Calculated properties

NH2/NH-terminated β-Si3N4(0001) (6.0 and 6.0 nm⁻², respectively), reaction N-H* + Y(MeCp)3 → N-Y(MeCp)2* + MeCpH (first ligand exchange), 1.50 nm² supercell / r2SCAN+rVV10 (remark: not checked against measurements) / initial-state adsorption energy ΔE_ads (negative if energetically favourable): -1.11 eV / final-state energy with the by-product desorbed, referenced to the isolated reactants: 0.55 eV / ΔE_rxn (separated reactants → separated products, best site found): 0.23 eV / energy of reaction with all products still adsorbed, relative to the isolated reactants: -0.07 eV / volatile by-product desorption energy: 0.62 eV
(101) surface of α-cristobalite SiO2 with 4.9 Q³ silanols per nm², reaction O-H* + POCl3 → O-POCl2* + HCl (first ligand exchange), 1.63 nm² supercell / HSE06-D3(BJ)//r2SCAN+rVV10 with a CCSD(T) cluster correction (remark: not checked against measurements) / initial-state adsorption energy ΔE_ads (negative if energetically favourable): -0.73 eV / final-state energy with the by-product desorbed, referenced to the isolated reactants: -1.10 eV / energy of reaction with all products still adsorbed, relative to the isolated reactants: -1.44 eV / volatile by-product desorption energy: 0.34 eV
Br/Ge(111) at a coverage of one Br on every top-layer Ge atom, etch step Br2(g) → Br (on a further Br) + Br (on the site's neighbour Br and a further Br), with none of the surface's bonds parted (the first reaction of Br2 near the Ge-Ge back bond of (*Ge)3GeBr), 1.25 nm² surface cell / HSE06-D3(BJ)//r2SCAN+rVV10 with a ωB97M-V cluster correction (remark: not checked against measurements) / binding energy of the reactant to the surface (negative if bound): -0.20 eV / reaction energy from separated reactants to product: 2.49 eV
(2×1) Si(100) with F on every dimer atom, one each, etch step (*Si)CF3 + F(g) → *Si• + CF4(g) (F• breaking the last C-Si back bond, from the C side; once the site has reacted with 2 F2; C in place of the reacting Si atom), 1.18 nm² surface cell / HSE06-D3(BJ)//r2SCAN+rVV10 (remark: not checked against measurements) / initial-state adsorption energy E_ads (negative values indicate binding): -0.01 eV / energy change of reaction, separated reactants to products after desorption: -3.38 eV
Si0.5Ge0.5(100)-(2×1), with one Cl on each dimer atom, etch step (*Si)SiCl3 + H(g) → *Si• + SiHCl3(g) (H• breaking the last Si-Si back bond; once the site has reacted with 2 Cl2), at a site where one Si atom starts bonded to Cl at 2.05, Cl at 2.06, Cl at 2.06, Si at 2.46 Å, 1.22 nm² cell / HSE06-D3(BJ)//r2SCAN+rVV10 with a CCSD(T) cluster correction (remark: not checked against measurements; includes the strain of a crowded layer; one random arrangement of the alloy) / initial-state adsorption energy E_ads (negative values indicate binding): -0.01 eV
bare Cu(100) facet, reaction Ti(NMe2)4 → Ti(NMe2)3* + NMe2* (dissociative adsorption), 1.01 nm² surface cell / RPBE//r2SCAN+rVV10 (remark: not checked against measurements) / binding energy before reaction (negative if bound): 1.73 eV / reaction energy relative to the separated reactants: 2.11 eV / energy of the product at the best site found, relative to the separated reactants: 1.47 eV
TiN(111) where the next N layer is entirely NH, reaction N-H* + Sn(NMe2)4 → N-Sn(NMe2)3* + HNMe2 (first ligand exchange), 0.93 nm² surface cell / RPBE//r2SCAN+rVV10 (remark: not checked against measurements; a structure isn't fully relaxed) / binding energy before reaction (negative if bound): 0.68 eV
(-111) face of β-ZrF4, ligand transfer F* + Al(C2H5)3 → C2H5* + AlF(C2H5)2, which hands C2H5 to a top Zr atom (originally bonded to 6 F), 1.80 nm² surface cell / HSE06-D3(BJ)//r2SCAN+rVV10 (remark: not checked against measurements) / initial-state adsorption energy E_ads (negative values indicate binding): -1.00 eV / energy change of reaction, separated reactants to products after desorption: 0.14 eV / energy of the adsorbed products relative to the separated reactants, before desorption: -0.82 eV / ΔE_des of the gaseous product: 0.96 eV
bare Ge(001)-2×1 surface, reaction Ge2H6(g) → Ge2H5* + H* (dissociative adsorption; Ge2H5 goes to the Sn atom and H to the Ge atom) at neighbouring atoms of two dimers in one row (bare Ge and bare Sn), 2.56 nm² surface cell / rev-vdW-DF2//r2SCAN+rVV10 (remark: not checked against measurements) / binding energy before reaction (negative if bound): -0.49 eV / reaction energy relative to the separated reactants: -1.10 eV
hydroxylated anatase TiO2(001) with 4.7 terminal OH/nm², reaction OH* + EtOH → OEt* + H2O (surface group's replacement), 1.28 nm² surface cell / r2SCAN+rVV10 (remark: not checked against measurements) / binding energy before reaction (negative if bound): -0.85 eV / energy change on going from the separated reactants to the separated products: -0.25 eV / E(adsorbed products) − E(separated reactants), before desorption: -0.64 eV / energy of desorption of the gaseous product: 0.39 eV
otherwise H-terminated 4H-SiC(11-20), reaction H(g) + F* → HF(g) (abstraction by a radical) at a surface Si atom, H on an adjacent C, 1.07 nm² surface cell / rev-vdW-DF2//r2SCAN+rVV10 (remark: not checked against measurements) / binding energy before reaction (negative if bound): -0.07 eV / energy change on going from the separated reactants to the separated products: 0.51 eV / E(adsorbed products) − E(separated reactants), before desorption: 0.18 eV / energy of desorption of the gaseous product: 0.33 eV
SrTiO3(001) (tetragonal phase, TiO2 termination, no adsorbates), etch step *TiCl + HCl(g) → *TiCl-Cl + H (on 1 O) (HCl splitting its H-Cl bond; once the site has reacted with 1 HCl), 1.21 nm² surface cell / ωB97M-V//r2SCAN+rVV10 (remark: not checked against measurements) / initial-state adsorption energy E_ads (negative values indicate binding): -0.76 eV
amorphous InGaZnO4 with 6.9 OH/nm², reaction O-SnBr3* + H2O → O-SnBr2(OH)* + HBr (co-reactant's ligand exchange; following O-H* + SnBr4 → O-SnBr3* + HBr; the grafted Sn is bonded to three O of the surface), 1.16 nm² surface cell / HSE06-D3(BJ)//r2SCAN+rVV10 (remark: not checked against measurements; one patch of a glass that a learned potential made) / binding energy before reaction (negative if bound): -1.14 eV / reaction energy ΔE, separated reactants → separated products, at the most favorable site found: 0.45 eV
clean GaAs(111)A-(2×2) surface, reaction Sb(CH3)3(g) → Sb(CH3)2* + CH3* (dissociative adsorption; Sb(CH3)2 goes to the Ga atom and CH3 to the As atom) at two bonded surface atoms (bare Ga and bare As), 1.66 nm² surface cell / rev-vdW-DF2//r2SCAN+rVV10 (remark: not checked against measurements) / binding energy before reaction (negative if bound): -0.65 eV / reaction energy relative to the separated reactants: -0.05 eV
OH-covered bixbyite In2O3(111), bridging OH site density 3.4 per nm², reaction O-H* + GaMe3 → O-GaMe2* + CH4 (first ligand exchange), 1.78 nm² surface cell / rev-vdW-DF2//r2SCAN+rVV10 (remark: not checked against measurements) / binding energy before reaction (negative if bound): -1.14 eV / energy change on going from the separated reactants to the separated products: -1.41 eV / reaction energy ΔE, separated reactants → separated products, at the most favorable site found: -1.93 eV / E(adsorbed products) − E(separated reactants), before desorption: -1.59 eV / energy of desorption of the gaseous product: 0.18 eV
bare Pd(111) facet, reaction CoCp(CO)2 → Co(C5H5)(CO)* + CO* (dissociative adsorption), 1.05 nm² surface cell / RPBE//r2SCAN+rVV10 (remark: not checked against measurements; its electronic state is in doubt) / binding energy before reaction (negative if bound): -0.64 eV / reaction energy relative to the separated reactants: -1.21 eV
otherwise clean GaN(10-10), reaction NH3(g) + Cl* → NH2* + HCl(g) (exchange with a surface group; the molecule's H atom bonds to the surface group's Cl atom, and the rest of the molecule stays on the surface) at a surface Ga atom, a neighbouring N bears H, 1.32 nm² cell / r2SCAN+rVV10 (remark: not checked against measurements) / binding energy before reaction (negative if bound): -1.90 eV / energy change on going from the separated reactants to the separated products: 1.49 eV / E(adsorbed products) − E(separated reactants), before desorption: 0.83 eV / energy of desorption of the gaseous product: 0.66 eV
fluorine-terminated m-HfO2(-111) with a F surface density of 18.3 nm⁻², ligand transfer F* + B(OCH3)3 → OCH3* + BF(OCH3)2, which hands OCH3 to a top Hf atom (originally bonded to 5 F and 3 O), 1.31 nm² surface cell / RPBE//r2SCAN+rVV10 (remark: not checked against measurements; the starting site has a lower form; the surface is metastable, as it has a lower form) / initial-state adsorption energy E_ads (negative values indicate binding): 0.84 eV / net reaction energy including product desorption, relative to the separated reactants, for the lowest-energy surface form found: -0.02 eV
otherwise H-terminated diamond(001)-(2×1) surface, reaction H2O(g) → OH* + H* (dissociative adsorption) at the two atoms of one dimer (bare C and bare C), 1.01 nm² surface cell / ωB97M-V//r2SCAN+rVV10 with a CCSD(T) cluster correction (remark: not checked against measurements) / binding energy before reaction (negative if bound): -0.29 eV / reaction energy relative to the separated reactants: -2.90 eV
α-PdCl2 (110), ligand transfer Cl* + Zn(C2H5)2 → C2H5* + ZnCl(C2H5), which hands C2H5 to a top Pd atom (originally bonded to 4 Cl), 1.55 nm² surface cell / r2SCAN+rVV10 (remark: not checked against measurements) / initial-state adsorption energy E_ads (negative values indicate binding): -0.74 eV / energy change of reaction, separated reactants to products after desorption: -0.29 eV / energy of the adsorbed products relative to the separated reactants, before desorption: -1.17 eV / ΔE_des of the gaseous product: 0.87 eV
clean InN(10-10), reaction Ga(C2H5)3(g) → Ga(C2H5)2* + C2H5* (dissociative adsorption; Ga(C2H5)2 goes to the N atom and C2H5 to the In atom) at two bonded surface atoms (bare In and bare N), 1.61 nm² cell / r2SCAN+rVV10 (remark: not checked against measurements) / binding energy before reaction (negative if bound): -2.24 eV / reaction energy relative to the separated reactants: -2.89 eV
InF3(01-12), ligand transfer F* + Zn(CH3)2 → CH3* + ZnF(CH3), which hands CH3 to a top In atom (originally bonded to 6 F), 1.17 nm² cell / RPBE//r2SCAN+rVV10 (remark: not checked against measurements) / initial-state adsorption energy E_ads (negative values indicate binding): 0.71 eV / energy of the adsorbed products relative to the separated reactants, before desorption: -0.31 eV / net reaction energy including product desorption, relative to the separated reactants, for the lowest-energy surface form found: 0.29 eV
unpassivated clean GaSb(110) surface, reaction Ga(CH3)3(g) → Ga(CH3)2* + CH3* (dissociative adsorption; Ga(CH3)2 goes to the Sb atom and CH3 to the Ga atom) at two bonded surface atoms (bare Ga and bare Sb), 1.58 nm² surface cell / rev-vdW-DF2//r2SCAN+rVV10 (remark: not checked against measurements) / binding energy before reaction (negative if bound): -0.68 eV / reaction energy relative to the separated reactants: -0.99 eV
a-AlOF, ligand transfer F* + SOCl2 → Cl* + SOFCl, which hands Cl to a top Al atom (originally bonded to 4 F and 2 O), 1.39 nm² surface cell / rev-vdW-DF2//r2SCAN+rVV10 (remark: not checked against measurements; one site of one small amorphous model; the starting site has a lower form) / initial-state adsorption energy E_ads (negative values indicate binding): -0.73 eV / energy change of reaction, separated reactants to products after desorption: 0.34 eV / energy of the adsorbed products relative to the separated reactants, before desorption: 0.56 eV
fluorinated α-Al2O3(0001) with 15.3 F/nm², ligand transfer F* + Ga(NMe2)3 → NMe2* + GaF(NMe2)2, which hands NMe2 to a top Al atom (originally bonded to 3 O and 3 F), 1.37 nm² surface cell / HSE06-D3(BJ)//r2SCAN+rVV10 (remark: not checked against measurements) / initial-state adsorption energy E_ads (negative values indicate binding): -0.79 eV / net reaction energy including product desorption, relative to the separated reactants, for the lowest-energy surface form found: 1.14 eV
LaF3(0001), ligand transfer F* + Al(C2H5)3 → C2H5* + AlF(C2H5)2, which hands C2H5 to a top La atom (originally bonded to 9 F), 1.33 nm² cell / HSE06-D3(BJ)//r2SCAN+rVV10 (remark: not checked against measurements) / initial-state adsorption energy E_ads (negative values indicate binding): -1.78 eV / energy change of reaction, separated reactants to products after desorption: 0.81 eV / energy of the adsorbed products relative to the separated reactants, before desorption: -0.58 eV / ΔE_des of the gaseous product: 1.40 eV
bare (111) facet of Cu2O, etch step COF2(g) → COF (on 1 Cu and 1 O) + F (on 2 Cu), with the surface's Cu-Cu formed, and Cu-Cu, Cu-Cu, Cu-O and Cu-O parted (COF2 breaking its C-F bond), 1.24 nm² surface cell / r2SCAN+rVV10 (remark: not checked against measurements; the adsorbed state is a chemically bound adduct; the path starts from an adduct; the reference surface relaxed to a lower form; the surface is metastable, as it has a lower form) / initial-state adsorption energy E_ads (negative values indicate binding): -0.86 eV
uncovered InP(110) surface, reaction WF6 → WF5* + F* (dissociative adsorption), 1.47 nm² surface cell / r2SCAN+rVV10 (remark: not checked against measurements) / binding energy before reaction (negative if bound): -0.86 eV / reaction energy relative to the separated reactants: -0.47 eV
hydroxylated rutile SnO2(110) (4.7 terminal OH nm⁻², 4.7 bridging OH nm⁻²), reaction O-H* + Si2Cl6 → O-Si(SiCl3)Cl2* + HCl (first ligand exchange; SiCl3 = trichlorosilyl), 1.29 nm² surface cell / rev-vdW-DF2//r2SCAN+rVV10 (remark: not checked against measurements; sensitive to the slab's thickness) / binding energy before reaction (negative if bound): -0.41 eV / energy change on going from the separated reactants to the separated products: -0.36 eV / reaction energy ΔE, separated reactants → separated products, at the most favorable site found: -0.51 eV / E(adsorbed products) − E(separated reactants), before desorption: -0.49 eV / energy of desorption of the gaseous product: 0.13 eV
bare Nb(110) facet, reaction TiCl4 → TiCl3* + Cl* (dissociative adsorption), 1.23 nm² surface cell / rev-vdW-DF2//r2SCAN+rVV10 (remark: not checked against measurements; a more strongly bound state lies off this path) / binding energy before reaction (negative if bound): -3.77 eV
fivefold-coordinated site on GaF3(01-12), ligand transfer F* + AlCl(CH3)2 → Cl* + AlF(CH3)2, which hands Cl to a top Ga atom (originally bonded to 5 F; already with 2 Cl in place of as many F), 2.01 nm² surface cell / r2SCAN+rVV10 (remark: not checked against measurements) / initial-state adsorption energy E_ads (negative values indicate binding): -2.36 eV
unpassivated GaP(110) surface, etch step *GaBr2 + Br2(g) → *GaBr2-Br + Br (on 1 P), where Br is shared with Ga (Br2 splitting its Br-Br bond; once the site has reacted with 2 Br2), 1.25 nm² surface cell / RPBE//r2SCAN+rVV10 (remark: not checked against measurements) / binding energy of the reactant to the surface (negative if bound): 0.05 eV / reaction energy from separated reactants to product: -1.76 eV